Computed values

* non-crystalline InGaZnO₄, O atom (bonded to 1 In, 1 Ga and 2 Zn; 2.82 Å from the defect) at an O vacancy holding one H (charge +1; as H on metal; the missing O was bonded to 2 In, 1 Ga and 1 Zn; nearest metals Ga at 1.7 Å, In at 2.4 Å, Zn at 2.6 Å, In at 2.8 Å and Zn at 3.2 Å): LAK on r²SCAN geometries (remark: such values missed their lab check; a learned potential made the glass; the sign means little, as η is near 1) ¹⁷O quadrupolar coupling constant C_Q 2.77 MHz